Q: What does r2SCAN give for KNaBa4Ir2O12 in P-1?
A: The largest site-resolved magnetic moment is 0.73 Bohr magnetons, the saturation magnetization is 0.00 T and the energetic preference for ferromagnetism over the lowest-lying alternative ordering is -11 meV per magnetic atom.

Task: estimate the r2SCAN, without spin-orbit coupling, over all directions result for alpha-Al2O3 in R-3c.
Answer: effective mass of electrons 0.40 m0

Task: estimate the r2SCAN result for CoFeMoNbSi2 in No. 31.
Answer: volume per atom 13.0 A^3/atom

Q: What does PBEsol give for the (11-20) surface plane of Al2Co3Ga4Ir2 in No. 164 (no spin)?
A: The WF is 4.86 eV.

Task: estimate the r2SCAN result for the (001) surface of Ag15CuCd8Ge8Se32 in P1.
Answer: surface energy σ 0.26 J/m²

Q: What does r2SCAN give for CaGd3Y4N8 in I4/mmm?
A: The volume per atom is 15.0 A^3/atom.

Task: estimate the r2SCAN result for the (001) surface of VAg6Al2 in I4/mmm.
Answer: surface energy σ 0.92 J/m²

Task: estimate the r2SCAN result for As9Ge3Pd4 in No. 146.
Answer: elastic shear modulus 53 GPa and modulus of elasticity in tension 136 GPa

Task: estimate the r2SCAN result for N34Sc39 in No. 164.
Answer: total magnetic moment per atom 0.00 μB/atom

Q: What does the study of a defect (r2SCAN, against HSE06's band edges) give for a Ni_Cu center in AlCuLiRbS5Sn in No. 17?
A: The defect formation energy for a midgap Fermi level, minimized over the allowed atomic chemical potentials is 0.64 eV.

Task: estimate the r2SCAN result for the (31-3) surface of Fe2Pd5Pt2 in C2/m.
Answer: surface energy σ 1.66 J/m²

Task: estimate the r2SCAN result for MnSiY in No. 129.
Answer: formation enthalpy -0.67 eV atom⁻¹

Task: estimate the r2SCAN result for AgCu2TaTe4 in P-42m.
Answer: K_0 28 GPa

Q: What does the study of a defect (r2SCAN, against HSE06's band edges) give for As on Se's site in Zn2Al2Se5 in P21?
A: The defect formation energy for a midgap Fermi level, minimized over the allowed atomic chemical potentials is 0.97 eV.

Task: estimate the r2SCAN result for the (10-11) surface of La2Cr2Co12Si3 in R-3m.
Answer: WF 3.48 eV

Task: estimate the r2SCAN result for Zr14N19 in Cmcm.
Answer: crystal density 6.35 g cm⁻³, energy relative to competing phases 72 meV atom⁻¹, cohesion energy 6.89 eV atom⁻¹ and total density of states (TDOS) at E_F 0.15 per eV per atom

Task: estimate the HSE06 result for copper(I) perrhenate in No. 63.
Answer: calculated E_g 2.70 eV

Task: estimate the r2SCAN+rVV10 result for cadmium chloride hydroxide in No. 186.
Answer: crystal density 4.65 g cm⁻³ and cohesion energy 3.26 eV atom⁻¹

Task: estimate the r2SCAN result for As4CsLaRu4 in No. 65.
Answer: K_0 85 GPa

Task: estimate the RPBE result for the (110) surface plane of LiMgPdSn-type CoGaMnNi (remark: on (110), next to Co, Mn and Ni).
Answer: dissociative adsorption barrier of gas-phase N2 (RPBE) 1.84 eV, RPBE transition-state energy for N2 dissociation 1.84 eV and dissociative chemisorption energy of N2 with fragments on neighbouring sites at the RPBE level -1.14 eV

Q: What does r2SCAN give for AgInO6Si2 in No. 15?
A: The ε_∞ (r2SCAN) is 3.28.

Q: What does r2SCAN+rVV10 give for CsScSeTe in No. 164?
A: The crystal density is 4.99 g cm⁻³, the energy relative to competing phases is 19 meV atom⁻¹ and the cohesion energy is 4.19 eV atom⁻¹.

Task: estimate the r2SCAN result for TiCoB3 in Cmcm.
Answer: energy relative to competing phases 34 meV atom⁻¹ and total density of states (TDOS) at E_F 0.17 per eV per atom

Q: What does r2SCAN give for the (100) surface of LiSrBiMoO6 in Pna21?
A: The surface energy σ is 0.37 J/m².